Task: estimate the DFT (PBEsol) result for iridium cluster containing 3 atoms, supported on rhodium(111) (putative global minimum, unreacted with the surface) (remark: the same calculation in r2SCAN+rVV10 missed its lab check).
Answer: binding energy per atom against isolated adatoms (positive if bound) 0.86 eV, energy to detach one atom as an isolated adatom 1.48 eV, energy per atom relative to the bulk metal 1.67 eV and binding energy per atom against free atoms (positive if bound) 6.71 eV

Task: estimate the r2SCAN meta-GGA result for the O-site N dopant in amorphous InGaZnO (In/Ga/Zn = 3/1/2) (charge -1, as a nitride ion, with N bonded to Ga at 1.86 Å, Zn at 1.93 Å, In at 2.07 Å, In at 2.13 Å) (remark: a learned potential made the glass).
Answer: highest harmonic wavenumber of the defect's atoms, with the host held 704 cm-1 and Bader charge of that N -1.57 e

Task: estimate the DD-PBE0 on HSE06 geometries result for Mg on Si's site in 4H-SiC (P63mc) (4H polytype, charge 0, spin 1, on the quasi-cubic site of Si, about Cs symmetry).
Answer: net spin on all the C atoms 1.83 electrons, net spin on all the Mg atoms 0.10 electrons and net spin on all the Si atoms 0.07 electrons

Task: estimate the HSE06-D3(BJ)//r2SCAN+rVV10 result for the reaction N-H* + SiH3(NSi2H6) → N-SiH2(NSi2H6)* + H2 on NH2/NH-terminated amorphous Si3N4 (4.3 NH2/nm², 4.3 NH/nm²) (1.16 nm² periodic slab model) (remark: not checked against measurements; its edge-sharing tetrahedra may be unusually reactive; one patch of a glass that a learned potential made; the slab has a lower form).
Answer: reaction energy (from the separated reactants to the adsorbed products) -1.19 eV, reaction energy (from the separated reactants to the separated products) -1.08 eV and desorption energy of the gaseous product 0.11 eV

Q: What does RPBE//rev-vdW-DF2 give for NO on Ni-terminated δ-Ni2Si(100), axes b < a < c (remark: the same calculation in rev-vdW-DF2 missed its lab check on binding energies)?
A: The harmonic free energy of adsorption at 10 Pa (200 °C) is -0.61 eV, the harmonic free energy of adsorption at 10 Pa (300 °C) is -0.38 eV and the harmonic free energy of adsorption at 10 Pa (400 °C) is -0.15 eV.

Q: What does B2GP-PLYP-D3(BJ)//ωB97X-D3(BJ) give for the gas-phase dissociation Al(Me-amd) → Al + Me-amd (Me-amd: N,N'-dimethylacetamidinato) (remark: not checked against measurements)?
A: The bond dissociation energy at 0 K is 4.45 eV.

Task: estimate the unimolecular rate theory on ωB97M(2)//PBE0-D3(BJ) result for gaseous cod (10 Pa in 100 Pa of N2, cod: 1,5-cyclooctadiene) (remark: the same calculation in ωB97M-V missed its lab check on main-group rates; faster routes may be missing).
Answer: log10 of the total one-step unimolecular decomposition rate in s⁻¹ (100 °C) -27.5, log10 of the total one-step unimolecular decomposition rate in s⁻¹ (200 °C) -18.9, log10 of the total one-step unimolecular decomposition rate in s⁻¹ (300 °C) -13.3, log10 of the total one-step unimolecular decomposition rate in s⁻¹ (400 °C) -9.3 and temperature at which the total one-step unimolecular decomposition rate reaches 0.01 s⁻¹ 685 °C

Q: What does r2SCAN meta-GGA give for an O atom (bonded to 2 In, 1 Ga and 1 Zn at 1.85 to 2.40 Å) in a-InGaZnO4 model prepared by cooling at 270 K/ps (quenched, defect-free, sample ID 8) (remark: such values missed their lab check; a learned potential made the glass; the sign means little, as η is near 1)?
A: The quadrupole coupling C_Q of ¹⁷O is -3.60 MHz and the field-gradient asymmetry η is 0.93.

Q: What does DFT (PBEsol) give for diffusion of the N vacancy in bulk WC-type TaN (remark: not checked against measurements)?
A: The migration barrier is 3.90 eV.

Task: estimate the transition-state theory on PBEsol with r2SCAN+rVV10's prefactor result for an isolated P adatom on Cu(111) (remark: the same calculation in r2SCAN+rVV10 missed its lab check on barriers; only a scale, as the barrier is under 3 kT).
Answer: rate per path of hopping in the easiest direction (25 °C) 2.7e+11 s⁻¹, rate per path of hopping in the easiest direction (100 °C) 4.7e+11 s⁻¹, rate per path of hopping in the easiest direction (250 °C) 9e+11 s⁻¹ and rate per path of hopping in the easiest direction (400 °C) 1.3e+12 s⁻¹

Q: What does RPBE give for H2O adsorbed on the clean NiSi(010) surface, indexed in the Pnma setting with b shortest (undissociated, 0.89 molecules/nm²) (remark: the thin slab distorts; the surface is metastable, as it has a lower form)?
A: The shortest bond from adsorbate O to surface Si is 2.03 Å.

Q: What does HSE06 hybrid DFT give for near-interfacial V_O in an amorphous SiO2/InGaZnO4 bilayer, both layers amorphous (site in the amorphous InGaZnO4 film, 0.8 Å off interface 1, bonds to 1 gallium, 1 indium and 1 silicon) (remark: one site in one model; one charge is only metastable; the glass itself may hold the carrier; a lower structure may be missing; this method missed its lab check; includes rebonding)?
A: The mass-weighted displacement ΔQ between the charge states (+2/0) is 24.2 amu^½ Å.